{"formula": "[Ca(SO₄)(H₂O)₇] (solvent: water)", "case": "square antiprismatic, singlet, ligand bound by 1 sulfuryl O; ligand, in any protonation state: sulfate", "xc": "B3LYP-D4/C-PCM with no outer waters", "bond length from Ca to the ligand's sulfuryl O [Å]": 2.436, "shortest bond length from Ca to water [Å]": 2.449, "longest bond length from Ca to water [Å]": 2.529}